Relaxed structures from a DFT study of As on Ga's site near the interface of Al2O3 on As-terminated GaAs(001)

They can include metastable forms and reference structures, such as a clean host or a free molecule. Learned potentials proposed many of the starting structures, and made any amorphous part.

A periodic cell (Al56As57Ga47H4O78), relaxed in r2SCAN:
242
Lattice="11.3358 0 0 0 11.3358 0 -0.0883 -0.3394 31.3893" pbc="T T T"
As 9.633 3.462 0.037
As 1.142 6.521 0.249
As 3.626 3.528 0.253
As 7.536 7.301 0.31
As 0.869 0.396 0.376
H 0.074 5.469 0.496
As 10.315 10.019 0.551
As 4.846 10.128 0.735
As 6.559 0.557 0.914
Ga 8.585 5.274 1.386
Ga 11.162 2.511 1.62
Ga 5.385 2.663 1.708
Ga 2.712 5.268 1.693
Ga 0.049 8.065 1.775
Ga 5.894 8.164 1.883
Ga 2.754 11.015 1.886
Ga 8.566 10.92 2.093
As 7.08 3.933 2.961
As 4.242 6.728 3.066
As 9.864 6.676 3.091
As 1.319 3.847 3.15
As 1.43 9.478 3.236
As 9.934 1.15 3.293
As 4.127 1.178 3.264
As 7.131 9.517 3.474
Ga 5.67 5.271 4.46
Ga 8.411 2.565 4.573
Ga 11.273 5.293 4.552
Ga 2.849 8.072 4.612
Ga -0.005 10.96 4.637
Ga 2.712 2.54 4.681
Ga 8.569 8.006 4.698
Ga 5.591 11.053 4.656
As 7.045 1.119 6.033
As 4.231 3.947 5.997
As 9.875 3.904 6.022
As 7.139 6.522 5.963
As 1.386 6.687 6.006
As 4.091 9.668 6.006
As 1.357 1.064 6.076
As 9.923 9.535 6.059
Ga 5.619 2.527 7.442
Ga 11.274 2.485 7.441
Ga 2.81 5.322 7.449
As 5.663 8.174 7.42
Ga 8.48 10.999 7.436
Ga 8.497 5.253 7.485
Ga 0.009 8.128 7.452
Ga 2.756 11.023 7.51
As 4.225 1.103 8.875
As 9.876 1.075 8.887
As 1.377 3.901 8.866
As 7.039 3.894 8.898
As 4.185 6.748 8.938
As 9.89 6.739 8.859
As 1.377 9.55 8.895
As 7.091 9.646 8.971
Ga 2.799 2.503 10.302
Ga 8.453 2.483 10.317
Ga 5.662 5.347 10.311
Ga 11.291 5.32 10.285
Ga 8.496 8.144 10.313
Ga 11.281 10.96 10.296
Ga 5.641 11.068 10.335
Ga 2.783 8.184 10.352
As 1.383 1.04 11.677
As 9.836 3.949 11.713
As 4.223 3.953 11.706
As 1.37 6.711 11.727
As 7.081 6.743 11.745
As 4.23 9.621 11.709
As 9.865 9.563 11.75
As 7.079 1.091 11.783
Ga 11.245 2.453 13.015
Ga 5.679 2.59 13.124
Ga 11.254 8.09 13.13
Ga 5.675 8.224 13.091
Ga 2.794 5.319 13.169
Ga 2.82 11.018 13.153
Ga 8.482 10.982 13.225
Ga 8.447 5.331 13.253
As 1.351 3.773 14.439
As 9.946 1.096 14.547
As 4.25 1.201 14.491
As 4.281 6.818 14.508
As 1.374 9.5 14.472
As 7.027 9.546 14.626
As 7.029 3.903 14.701
As 9.899 6.732 14.68
Ga 11.222 5.038 15.912
Ga 2.824 8.187 15.929
Ga 0.104 10.983 15.912
Ga 5.65 11.141 15.91
Ga 2.789 2.502 15.999
Ga 5.481 5.322 16.037
Ga 8.528 2.436 16.088
Ga 8.528 8.229 16.133
As 1.909 6.072 17.017
As 9.57 10.152 17.15
As 3.696 10.206 17.163
As 1.843 0.619 17.405
As 3.691 4.352 17.445
As 7.033 1.028 17.547
As 10.123 3.59 17.508
As 7.046 6.694 17.512
H 5.935 2.114 17.719
H 1.418 6.3 18.432
Al 8.699 5.214 18.591
Al 10.039 9.844 19.416
Al 4.245 10.264 19.508
O 9.741 6.117 19.689
Al 6.4 7.398 19.729
O 10.905 8.332 19.958
O 5.072 8.736 20.024
O 5.312 0.292 20.096
O 8.408 10.135 20.122
O 8.185 4.345 20.155
O 2.24 7.497 20.233
O 2.577 10.314 20.179
Al 7.269 0.131 20.288
O 2.728 1.992 20.263
Al 1.479 0.575 20.404
O 5.479 3.251 20.42
Al 1.195 9.077 20.394
O 0.063 10.657 20.412
O 5.133 6.259 20.453
O 8.257 1.607 20.56
Al 4.443 1.798 20.574
O 0.26 1.967 20.604
O 0.357 4.634 20.619
Al 3.946 7.553 20.707
Al 7.245 3.073 20.814
O 2.845 4.688 20.806
Al 1.549 5.915 20.78
O 7.752 7.747 20.795
Al 1.536 3.271 20.937
Al 9.89 4.761 20.922
Al 9.6 7.424 20.918
Al 4.595 4.701 21.133
Al 9.986 1.665 21.283
Al 7.878 9.242 21.861
O 9.697 3.273 22.067
O 9.613 8.908 22.149
O 7.207 10.925 22.118
O 9.745 6.059 22.171
O 1.069 9.057 22.17
O 1.772 0.62 22.279
O 4.399 1.701 22.345
O 3.769 7.716 22.443
Al 10.941 10.13 22.386
O 10.145 0.409 22.496
O 1.328 6.37 22.503
O 7.011 2.909 22.592
O 4.852 4.535 22.85
O 1.485 3.445 22.883
O 4.152 10.245 22.942
Al 3.405 0.389 23.016
Al 2.075 7.912 23.018
O 6.687 8.526 23.164
Al 4.945 8.81 23.264
Al 5.45 2.605 23.445
Al 8.572 3.064 23.417
Al 1.347 1.8 23.568
Al 7.516 0.227 23.75
Al 1.314 5.06 23.697
Al 9.54 5.938 23.895
O 8.639 1.552 24.234
O 11.215 10.341 24.189
O 6.015 0.94 24.363
O 8.496 4.513 24.366
Al 10.051 0.414 24.534
O 2.744 1.129 24.494
O 8.754 7.393 24.454
O -0.033 1.809 24.607
Al 4.605 5.06 24.584
O 11.103 5.37 24.643
O 2.762 5.608 24.584
O 8.661 10.416 24.558
O 2.064 8.487 24.673
Al 6.744 7.665 24.815
O 4.948 3.321 24.944
O 4.931 8.237 24.934
O 6.29 5.933 25.019
Al 9.119 8.89 25.338
Al 0.784 9.524 25.4
Al 7.504 4.893 25.837
Al 3.492 9 25.804
O 4.254 10.594 25.945
Al 5.615 0.365 25.996
Al 2.859 0.547 26.183
O 7.572 8.52 26.26
O 10.731 8.749 26.286
Al -0.014 1.989 26.389
Al 2.736 6.031 26.377
O 1.913 10.352 26.401
O 10.308 0.517 26.498
O 4.155 5.041 26.482
Al 10.825 5.122 26.476
O 8.995 5.625 26.606
Al 4.732 3.385 26.721
O 4.464 1.514 26.834
O 1.713 1.877 26.813
O 6.993 0.057 26.928
O 10.616 3.469 26.96
O 6.56 3.828 26.955
O 1.138 5.614 26.956
O 3.171 7.682 26.962
Al 7.71 8.399 27.986
Al 11.116 8.682 28.105
Al 10.332 0.316 28.27
O 3.759 3.151 28.414
Al 8.838 5.658 28.387
O 7.421 6.734 28.487
Al 6.944 0.135 28.645
Al 1.734 2.363 28.561
O 9.405 8.6 28.614
Al 4.447 1.396 28.744
O 11.209 1.771 28.718
Al 6.818 3.569 28.73
O 10.554 5.516 28.668
O 1.044 7.621 28.677
O 0.194 10.339 28.66
Al 2.964 7.708 28.755
O 8.487 4.022 28.873
Al 1.05 5.74 28.899
O 5.142 -0.241 28.992
O 6.239 1.928 28.989
O 8.805 0.013 29.107
O 2.664 0.888 29.061
Al 10.549 3.536 29.064
O 1.07 3.897 29.136
O 2.917 5.897 29.055
O 7.106 9.533 29.22
O 4.845 7.787 29.283
O 5.665 4.856 29.388
O 2.945 9.429 29.368
Al 1.751 10.744 29.549
Al 3.906 4.491 29.621
Al 6.106 6.566 29.737
Al 4.76 9.543 29.734
Al 8.797 9.729 29.954
H 6.871 0.36 30.849

A periodic cell (Al56As57Ga47H4O78, charge +2), relaxed in r2SCAN:
242
Lattice="11.3358 0 0 0 11.3358 0 -0.0883 -0.3394 31.3893" pbc="T T T"
As 9.622 3.477 0.064
As 3.631 3.531 0.287
As 1.115 6.554 0.293
As 7.534 7.307 0.32
As 0.874 0.404 0.382
H 0.042 5.498 0.518
As 10.323 10.03 0.563
As 4.859 10.166 0.731
As 6.564 0.607 0.928
Ga 8.569 5.29 1.386
Ga 11.165 2.518 1.616
Ga 2.681 5.27 1.687
Ga 5.374 2.687 1.765
Ga 0.03 8.083 1.834
Ga 5.894 8.19 1.859
Ga 2.761 11.022 1.872
Ga 8.582 10.967 2.068
As 7.074 3.995 3.024
As 4.226 6.748 3.029
As 9.822 6.683 3.143
As 1.309 3.851 3.164
As 4.116 1.157 3.303
As 9.94 1.176 3.303
As 1.455 9.507 3.273
As 7.144 9.551 3.434
Ga 5.584 5.318 4.469
Ga 8.416 2.591 4.571
Ga 11.259 5.294 4.554
Ga 2.845 8.022 4.597
Ga 0.009 10.994 4.631
Ga 5.653 11.066 4.645
Ga 2.701 2.544 4.681
Ga 8.567 8.106 4.705
As 7.053 1.149 6.031
As 4.22 3.945 6.001
As 9.838 3.949 6.037
As 1.371 6.688 6.006
As 7.038 6.681 6.038
As 4.194 9.579 6.027
As 1.376 1.062 6.091
As 9.956 9.566 6.064
Ga 5.622 2.54 7.442
Ga 2.782 5.304 7.416
Ga 8.501 11.031 7.382
Ga 11.258 2.494 7.452
Ga 8.472 5.304 7.542
Ga 0.018 8.138 7.453
As 5.641 8.167 7.467
Ga 2.785 11.011 7.542
As 4.233 1.118 8.869
As 9.865 1.07 8.894
As 1.375 3.902 8.871
As 7.038 3.894 8.9
As 4.2 6.743 8.902
As 9.914 6.751 8.866
As 1.38 9.554 8.893
As 7.086 9.609 8.882
Ga 2.794 2.501 10.307
Ga 8.461 2.49 10.325
Ga 5.696 5.339 10.33
Ga 11.295 5.314 10.298
Ga 8.505 8.11 10.319
Ga 11.288 10.968 10.299
Ga 5.612 11.057 10.319
Ga 2.787 8.216 10.359
As 1.381 1.045 11.672
As 7.087 1.067 11.746
As 4.212 3.966 11.685
As 9.837 3.953 11.712
As 1.389 6.708 11.705
As 7.082 6.75 11.75
As 4.235 9.624 11.712
As 9.853 9.577 11.723
Ga 11.246 2.457 13.017
Ga 5.679 2.583 13.096
Ga 11.256 8.094 13.109
Ga 5.682 8.233 13.105
Ga 2.801 5.328 13.178
Ga 2.814 11.029 13.157
Ga 8.483 10.982 13.231
Ga 8.453 5.332 13.26
As 1.354 3.78 14.421
As 9.948 1.097 14.533
As 4.25 1.21 14.467
As 4.287 6.825 14.499
As 1.37 9.502 14.45
As 7.034 9.552 14.625
As 7.028 3.9 14.67
As 9.905 6.742 14.661
Ga 11.226 5.046 15.899
Ga 2.828 8.197 15.922
Ga 0.104 10.981 15.905
Ga 5.657 11.162 15.897
Ga 2.789 2.511 15.985
Ga 5.489 5.325 16.029
Ga 8.525 2.437 16.072
Ga 8.539 8.233 16.141
As 1.91 6.086 16.989
As 3.705 10.219 17.14
As 9.568 10.164 17.143
As 1.848 0.626 17.375
As 3.69 4.36 17.426
As 7.025 1.056 17.521
As 10.132 3.586 17.475
As 7.056 6.686 17.495
H 5.93 2.149 17.666
H 1.428 6.336 18.399
Al 8.707 5.2 18.581
Al 10.034 9.845 19.418
Al 4.247 10.257 19.5
O 9.746 6.105 19.675
Al 6.397 7.39 19.722
O 10.9 8.329 19.94
O 5.067 8.724 20.003
O 5.323 0.282 20.089
O 8.196 4.324 20.132
O 8.4 10.129 20.113
O 2.238 7.484 20.219
O 2.574 10.307 20.157
Al 7.264 0.115 20.328
O 2.731 1.974 20.253
Al 1.481 0.562 20.422
O 5.481 3.242 20.412
O 5.134 6.25 20.44
Al 1.192 9.066 20.384
O 0.064 10.651 20.406
O 8.253 1.592 20.559
Al 4.447 1.788 20.573
O 0.262 1.955 20.602
O 0.362 4.624 20.606
Al 3.944 7.543 20.699
Al 7.248 3.064 20.807
O 2.85 4.676 20.795
Al 1.554 5.904 20.779
O 7.753 7.736 20.782
Al 1.54 3.26 20.927
Al 9.895 4.75 20.914
Al 9.601 7.414 20.903
Al 4.599 4.692 21.13
Al 9.987 1.654 21.282
Al 7.877 9.219 21.867
O 9.697 3.264 22.059
O 9.614 8.895 22.14
O 7.209 10.905 22.13
O 9.744 6.051 22.157
O 1.071 9.048 22.161
O 1.782 0.606 22.281
O 4.403 1.694 22.343
O 3.771 7.707 22.434
Al 10.941 10.116 22.385
O 10.148 0.396 22.495
O 1.332 6.363 22.497
O 7.013 2.905 22.586
O 4.853 4.525 22.848
O 1.492 3.433 22.872
O 4.159 10.234 22.94
Al 3.416 0.38 23.022
Al 2.078 7.907 23.014
O 6.689 8.505 23.163
Al 4.947 8.795 23.263
Al 5.451 2.607 23.439
Al 8.573 3.057 23.412
Al 1.354 1.791 23.56
Al 1.322 5.047 23.681
Al 7.516 0.218 23.759
Al 9.541 5.931 23.879
O 8.641 1.544 24.231
O 11.216 10.328 24.189
O 6.013 0.934 24.363
O 8.504 4.506 24.365
Al 10.053 0.405 24.523
O 2.745 1.123 24.497
O 8.761 7.383 24.456
O -0.029 1.802 24.597
Al 4.61 5.055 24.582
O 11.108 5.354 24.625
O 2.765 5.599 24.578
O 8.664 10.407 24.562
O 2.07 8.479 24.673
Al 6.747 7.654 24.817
O 4.96 3.319 24.947
O 4.934 8.227 24.936
O 6.292 5.924 25.024
Al 9.124 8.88 25.338
Al 0.788 9.515 25.4
Al 7.511 4.885 25.833
Al 3.498 8.988 25.805
Al 5.613 0.358 25.992
O 4.25 10.586 25.952
Al 2.856 0.536 26.182
O 7.579 8.507 26.267
O 10.735 8.743 26.291
Al -0.009 1.986 26.369
Al 10.829 5.105 26.439
Al 2.731 6.029 26.36
O 1.907 10.343 26.413
O 10.313 0.522 26.506
O 4.145 5.033 26.49
O 9.011 5.61 26.612
Al 4.736 3.383 26.72
O 4.463 1.511 26.837
O 1.708 1.862 26.826
O 6.993 0.047 26.923
O 10.637 3.464 26.972
O 6.563 3.831 26.963
O 1.131 5.613 26.955
O 3.171 7.671 26.97
Al 7.718 8.391 27.991
Al 11.123 8.681 28.102
Al 10.336 0.323 28.272
O 3.769 3.145 28.431
Al 8.851 5.643 28.389
O 7.438 6.725 28.505
Al 6.949 0.135 28.636
Al 1.721 2.354 28.569
O 9.414 8.598 28.624
Al 4.451 1.39 28.735
Al 6.825 3.561 28.73
O 10.555 5.503 28.718
O 1.044 7.614 28.687
O 0.192 10.339 28.676
O 11.204 1.772 28.762
Al 2.962 7.7 28.762
O 8.498 4.005 28.882
Al 1.048 5.731 28.875
O 5.15 -0.244 28.996
O 6.246 1.921 28.994
O 8.807 0.017 29.117
O 2.667 0.889 29.081
Al 10.551 3.541 29.056
O 2.907 5.894 29.095
O 1.077 3.895 29.155
O 7.114 9.525 29.234
O 4.851 7.78 29.296
O 5.671 4.847 29.409
O 2.952 9.422 29.382
Al 1.759 10.738 29.537
Al 3.909 4.486 29.625
Al 6.112 6.558 29.734
Al 4.772 9.539 29.723
Al 8.812 9.731 29.943
H 6.838 0.461 30.865

A periodic cell (Al56As57Ga47H4O78, charge +1, net moment 1 μB), relaxed in r2SCAN:
242
Lattice="11.3358 0 0 0 11.3358 0 -0.0883 -0.3394 31.3893" pbc="T T T"
As 9.63 3.468 0.043
As 3.628 3.519 0.266
As 1.128 6.539 0.269
As 7.54 7.306 0.307
As 0.88 0.403 0.377
H 0.063 5.481 0.508
As 10.328 10.027 0.549
As 4.857 10.148 0.731
As 6.563 0.586 0.918
Ga 8.584 5.284 1.38
Ga 11.167 2.515 1.611
Ga 5.376 2.675 1.746
Ga 2.703 5.271 1.679
Ga 0.041 8.08 1.805
Ga 5.9 8.178 1.867
Ga 2.765 11.017 1.875
Ga 8.58 10.942 2.067
As 7.082 3.968 2.984
As 4.252 6.716 3.032
As 1.32 3.852 3.145
As 9.848 6.678 3.108
As 4.123 1.16 3.289
As 9.937 1.163 3.286
As 1.456 9.49 3.255
As 7.164 9.527 3.441
Ga 5.675 5.33 4.493
Ga 11.268 5.295 4.549
Ga 8.414 2.581 4.561
Ga 2.859 8.01 4.584
Ga -0.002 10.975 4.622
Ga 5.659 11.054 4.636
Ga 2.71 2.552 4.676
Ga 8.543 8.018 4.725
As 7.049 1.148 6.026
As 4.237 3.95 5.979
As 9.832 3.952 6.02
As 1.372 6.692 6.001
As 7.026 6.674 6.039
As 9.94 9.541 6.038
As 4.156 9.611 5.961
As 1.324 1.105 6.063
Ga 5.608 2.537 7.447
Ga 2.793 5.302 7.403
Ga 8.501 11.019 7.371
Ga 11.237 2.515 7.465
Ga 8.432 5.329 7.494
Ga 0.012 8.145 7.457
Ga 2.747 11.036 7.465
As 4.889 8.934 8.218
As 4.239 1.084 8.861
As 9.867 1.059 8.89
As 1.385 3.899 8.867
As 7.055 3.884 8.892
As 4.191 6.685 8.92
As 9.912 6.726 8.854
As 1.405 9.54 8.888
As 7.145 9.618 8.905
Ga 2.811 2.485 10.293
Ga 8.464 2.48 10.323
Ga 5.705 5.322 10.325
Ga 11.295 5.303 10.294
Ga 8.516 8.094 10.315
Ga 11.298 10.948 10.288
Ga 5.7 11.072 10.346
Ga 2.764 8.121 10.384
As 1.387 1.036 11.666
As 9.838 3.943 11.714
As 4.213 3.959 11.691
As 4.239 9.612 11.685
As 9.852 9.571 11.729
As 7.093 1.113 11.801
As 1.336 6.693 11.757
As 7.082 6.743 11.754
Ga 11.25 2.446 13.015
Ga 5.67 2.602 13.128
Ga 11.228 8.095 13.139
Ga 5.669 8.234 13.097
Ga 2.826 11.011 13.141
Ga 2.79 5.316 13.182
Ga 8.485 10.984 13.235
Ga 8.449 5.327 13.259
As 1.352 3.764 14.437
As 9.954 1.093 14.544
As 4.247 1.199 14.478
As 4.284 6.816 14.503
As 1.375 9.499 14.455
As 7.031 9.546 14.626
As 7.028 3.906 14.697
As 9.89 6.732 14.684
Ga 11.223 5.036 15.909
Ga 2.823 8.186 15.922
Ga 0.112 10.978 15.909
Ga 5.653 11.148 15.903
Ga 2.789 2.498 15.997
Ga 5.483 5.326 16.04
Ga 8.528 2.432 16.083
Ga 8.525 8.228 16.144
As 1.908 6.074 17.003
As 9.579 10.149 17.146
As 3.702 10.205 17.152
As 1.849 0.614 17.395
As 3.689 4.352 17.439
As 7.032 1.034 17.535
As 10.125 3.586 17.496
As 7.046 6.691 17.51
H 5.939 2.126 17.698
H 1.42 6.316 18.415
Al 8.7 5.207 18.588
Al 10.038 9.841 19.418
Al 4.246 10.257 19.505
O 9.742 6.11 19.682
Al 6.398 7.392 19.731
O 10.904 8.328 19.951
O 5.07 8.728 20.018
O 5.317 0.285 20.091
O 8.188 4.334 20.145
O 8.406 10.13 20.116
O 2.239 7.489 20.226
O 2.576 10.308 20.169
Al 7.268 0.121 20.305
O 2.729 1.982 20.257
Al 1.48 0.566 20.412
O 5.479 3.244 20.415
O 5.133 6.253 20.449
Al 1.194 9.069 20.39
O 0.064 10.651 20.41
O 8.255 1.598 20.557
Al 4.444 1.791 20.572
O 0.261 1.958 20.601
O 0.359 4.627 20.612
Al 3.944 7.546 20.705
Al 7.246 3.066 20.81
O 2.847 4.68 20.801
Al 1.551 5.908 20.779
O 7.753 7.74 20.792
Al 1.537 3.263 20.931
Al 9.892 4.754 20.918
Al 9.601 7.417 20.912
Al 4.596 4.693 21.131
Al 9.986 1.658 21.281
Al 7.878 9.23 21.865
O 9.697 3.267 22.062
O 9.614 8.901 22.146
O 7.209 10.914 22.121
O 9.745 6.053 22.165
O 1.071 9.051 22.166
O 1.776 0.611 22.279
O 4.4 1.695 22.343
O 3.769 7.709 22.44
Al 10.942 10.122 22.385
O 10.146 0.402 22.495
O 1.329 6.365 22.5
O 7.012 2.904 22.588
O 4.853 4.527 22.848
O 1.487 3.437 22.877
O 4.154 10.238 22.941
Al 3.409 0.383 23.018
Al 2.076 7.907 23.017
O 6.688 8.515 23.163
Al 4.946 8.801 23.263
Al 5.45 2.604 23.441
Al 8.572 3.059 23.414
Al 1.349 1.794 23.563
Al 1.317 5.052 23.688
Al 7.516 0.222 23.752
Al 9.541 5.932 23.887
O 8.639 1.546 24.232
O 11.216 10.335 24.188
O 6.014 0.935 24.362
O 8.499 4.508 24.364
Al 10.051 0.409 24.528
O 2.744 1.124 24.494
O 8.757 7.386 24.454
O -0.032 1.805 24.602
Al 4.607 5.056 24.581
O 11.106 5.36 24.635
O 2.764 5.602 24.579
O 8.662 10.411 24.558
O 2.067 8.481 24.674
Al 6.746 7.658 24.815
O 4.953 3.318 24.944
O 4.933 8.231 24.935
O 6.29 5.927 25.019
Al 9.121 8.884 25.336
Al 0.786 9.519 25.399
Al 7.507 4.888 25.833
Al 3.496 8.992 25.804
O 4.252 10.588 25.948
Al 5.615 0.359 25.993
Al 2.858 0.541 26.182
O 7.575 8.513 26.261
O 10.733 8.745 26.287
Al -0.012 1.986 26.379
Al 2.734 6.029 26.366
O 1.91 10.347 26.407
O 10.309 0.517 26.501
O 4.15 5.036 26.485
Al 10.827 5.114 26.459
O 9.002 5.616 26.607
Al 4.733 3.382 26.718
O 4.464 1.511 26.834
O 1.711 1.87 26.817
O 6.994 0.051 26.924
O 10.626 3.466 26.966
O 6.561 3.828 26.957
O 1.136 5.612 26.955
O 3.172 7.675 26.965
Al 7.713 8.394 27.986
Al 11.12 8.68 28.101
Al 10.334 0.317 28.27
O 3.762 3.147 28.421
Al 8.843 5.651 28.385
O 7.427 6.728 28.49
Al 6.948 0.133 28.639
Al 1.73 2.359 28.562
O 9.41 8.596 28.616
Al 4.45 1.391 28.737
O 11.208 1.77 28.736
Al 6.821 3.564 28.727
O 10.555 5.508 28.685
O 1.045 7.617 28.68
O 0.193 10.337 28.667
Al 2.964 7.702 28.757
O 8.492 4.013 28.874
Al 1.05 5.735 28.886
O 5.147 -0.244 28.992
O 6.243 1.924 28.989
O 8.807 0.012 29.112
O 2.666 0.887 29.066
Al 10.55 3.537 29.054
O 1.073 3.895 29.144
O 2.913 5.894 29.078
O 7.111 9.527 29.226
O 4.848 7.783 29.288
O 5.668 4.85 29.397
O 2.949 9.424 29.374
Al 1.756 10.74 29.539
Al 3.908 4.485 29.623
Al 6.109 6.56 29.733
Al 4.767 9.54 29.726
Al 8.806 9.725 29.947
H 6.844 0.426 30.853

A periodic cell (Al56As57Ga47H4O78, charge +1, net moment 1 μB), relaxed in r2SCAN:
242
Lattice="11.3358 0 0 0 11.3358 0 -0.0883 -0.3394 31.3893" pbc="T T T"
As 9.627 3.469 0.048
As 3.628 3.53 0.269
As 1.129 6.537 0.269
As 7.532 7.302 0.313
As 0.87 0.397 0.376
H 0.058 5.484 0.506
As 10.317 10.021 0.555
As 4.851 10.146 0.731
As 6.561 0.58 0.919
Ga 8.576 5.281 1.384
Ga 11.163 2.513 1.615
Ga 5.378 2.674 1.736
Ga 2.696 5.269 1.689
Ga 0.04 8.072 1.802
Ga 5.892 8.176 1.87
Ga 2.756 11.017 1.876
Ga 8.572 10.939 2.079
As 7.075 3.962 2.991
As 4.232 6.739 3.049
As 9.845 6.678 3.112
As 1.313 3.848 3.154
As 4.12 1.167 3.28
As 9.935 1.16 3.294
As 1.441 9.49 3.252
As 7.134 9.533 3.454
Ga 5.627 5.295 4.464
Ga 8.412 2.575 4.569
Ga 11.266 5.292 4.551
Ga 2.846 8.048 4.605
Ga 0.001 10.975 4.631
Ga 5.618 11.059 4.649
Ga 2.705 2.542 4.678
Ga 8.57 8.055 4.696
As 7.046 1.133 6.029
As 4.223 3.946 5.997
As 9.856 3.923 6.027
As 7.103 6.589 5.991
As 1.377 6.687 6.004
As 4.133 9.632 6.015
As 1.363 1.064 6.08
As 9.938 9.55 6.058
Ga 5.618 2.532 7.44
Ga 11.263 2.487 7.445
Ga 2.793 5.312 7.431
As 5.645 8.166 7.444
Ga 8.487 11.013 7.405
Ga 8.486 5.273 7.511
Ga 0.011 8.132 7.45
Ga 2.765 11.019 7.522
As 4.225 1.11 8.869
As 9.866 1.07 8.887
As 1.372 3.899 8.865
As 7.035 3.894 8.897
As 4.183 6.742 8.923
As 9.899 6.743 8.861
As 1.375 9.552 8.892
As 7.086 9.627 8.923
Ga 2.792 2.501 10.302
Ga 8.453 2.485 10.317
Ga 5.673 5.342 10.318
Ga 11.29 5.314 10.289
Ga 8.496 8.124 10.312
Ga 11.28 10.962 10.295
Ga 5.621 11.06 10.323
Ga 2.779 8.198 10.355
As 1.377 1.041 11.671
As 9.832 3.948 11.709
As 4.214 3.956 11.694
As 1.374 6.708 11.714
As 7.077 6.745 11.744
As 4.228 9.621 11.708
As 9.855 9.568 11.733
As 7.079 1.076 11.76
Ga 11.242 2.453 13.013
Ga 5.676 2.583 13.107
Ga 11.25 8.09 13.117
Ga 5.675 8.228 13.095
Ga 2.794 5.322 13.171
Ga 2.813 11.022 13.152
Ga 8.479 10.979 13.225
Ga 8.447 5.33 13.253
As 1.348 3.775 14.426
As 9.942 1.095 14.537
As 4.246 1.204 14.477
As 4.28 6.821 14.501
As 1.368 9.499 14.458
As 7.027 9.548 14.623
As 7.025 3.899 14.681
As 9.897 6.736 14.667
Ga 11.219 5.04 15.901
Ga 2.822 8.191 15.923
Ga 0.101 10.98 15.905
Ga 5.65 11.151 15.901
Ga 2.785 2.506 15.988
Ga 5.482 5.323 16.029
Ga 8.523 2.434 16.077
Ga 8.531 8.229 16.135
As 1.905 6.077 16.998
As 3.697 10.212 17.148
As 9.568 10.156 17.144
As 1.843 0.622 17.386
As 3.687 4.356 17.432
As 7.024 1.042 17.532
As 10.125 3.586 17.488
As 7.049 6.687 17.5
H 5.929 2.133 17.69
H 1.419 6.319 18.41
Al 8.701 5.204 18.583
Al 10.035 9.841 19.414
Al 4.244 10.257 19.501
O 9.742 6.107 19.679
Al 6.397 7.391 19.722
O 10.901 8.327 19.946
O 5.068 8.726 20.01
O 5.315 0.283 20.09
O 8.189 4.331 20.14
O 8.403 10.128 20.114
O 2.237 7.487 20.223
O 2.574 10.307 20.165
Al 7.265 0.119 20.305
O 2.728 1.979 20.255
Al 1.478 0.564 20.412
O 5.478 3.243 20.414
O 5.132 6.251 20.444
Al 1.192 9.068 20.386
O 0.062 10.65 20.407
O 8.253 1.595 20.557
Al 4.443 1.789 20.571
O 0.259 1.957 20.6
O 0.358 4.625 20.61
Al 3.943 7.545 20.701
Al 7.245 3.065 20.808
O 2.846 4.678 20.799
Al 1.55 5.906 20.777
O 7.751 7.738 20.786
Al 1.536 3.261 20.93
Al 9.891 4.752 20.915
Al 9.599 7.416 20.907
Al 4.595 4.693 21.129
Al 9.985 1.656 21.28
Al 7.876 9.227 21.862
O 9.695 3.265 22.061
O 9.612 8.898 22.142
O 7.207 10.911 22.12
O 9.743 6.052 22.161
O 1.068 9.049 22.162
O 1.776 0.609 22.278
O 4.399 1.694 22.342
O 3.768 7.708 22.436
Al 10.94 10.12 22.383
O 10.145 0.399 22.494
O 1.329 6.363 22.498
O 7.01 2.904 22.586
O 4.851 4.527 22.847
O 1.487 3.435 22.875
O 4.153 10.236 22.939
Al 3.409 0.381 23.018
Al 2.075 7.907 23.014
O 6.687 8.512 23.161
Al 4.945 8.799 23.261
Al 5.448 2.605 23.439
Al 8.57 3.057 23.413
Al 1.348 1.792 23.562
Al 1.317 5.05 23.686
Al 7.514 0.219 23.752
Al 9.538 5.931 23.883
O 8.638 1.544 24.23
O 11.213 10.331 24.187
O 6.012 0.933 24.36
O 8.499 4.506 24.364
Al 10.05 0.406 24.526
O 2.743 1.122 24.493
O 8.756 7.384 24.453
O -0.033 1.802 24.601
Al 4.605 5.054 24.582
O 11.104 5.358 24.63
O 2.762 5.6 24.579
O 8.661 10.408 24.557
O 2.066 8.48 24.67
Al 6.745 7.656 24.814
O 4.953 3.316 24.943
O 4.932 8.228 24.933
O 6.29 5.925 25.02
Al 9.12 8.882 25.336
Al 0.784 9.517 25.398
Al 7.507 4.886 25.833
Al 3.494 8.99 25.802
O 4.25 10.586 25.946
Al 5.612 0.357 25.991
Al 2.855 0.538 26.181
O 7.574 8.51 26.261
O 10.731 8.743 26.286
Al -0.013 1.984 26.378
Al 2.731 6.025 26.368
O 1.907 10.345 26.405
O 10.308 0.516 26.5
O 4.148 5.033 26.485
Al 10.826 5.109 26.451
O 9.004 5.614 26.608
Al 4.733 3.38 26.718
O 4.463 1.509 26.833
O 1.709 1.866 26.817
O 6.991 0.048 26.923
O 10.626 3.464 26.964
O 6.56 3.826 26.957
O 1.13 5.611 26.954
O 3.169 7.673 26.963
Al 7.712 8.39 27.986
Al 11.118 8.678 28.101
Al 10.332 0.316 28.27
O 3.762 3.144 28.421
Al 8.844 5.647 28.387
O 7.428 6.725 28.494
Al 6.946 0.132 28.637
Al 1.727 2.355 28.562
O 9.408 8.595 28.617
Al 4.448 1.389 28.736
O 11.205 1.769 28.738
Al 6.82 3.561 28.728
O 10.552 5.504 28.698
O 1.042 7.615 28.68
O 0.191 10.335 28.666
Al 2.962 7.701 28.756
O 8.491 4.009 28.875
Al 1.047 5.732 28.886
O 5.145 -0.246 28.992
O 6.242 1.921 28.989
O 8.804 0.01 29.11
O 2.664 0.885 29.068
Al 10.55 3.536 29.059
O 1.074 3.892 29.143
O 2.911 5.892 29.071
O 7.108 9.524 29.225
O 4.846 7.779 29.288
O 5.667 4.848 29.396
O 2.949 9.422 29.372
Al 1.754 10.737 29.541
Al 3.906 4.485 29.621
Al 6.108 6.558 29.734
Al 4.767 9.537 29.726
Al 8.803 9.725 29.947
H 6.856 0.406 30.855
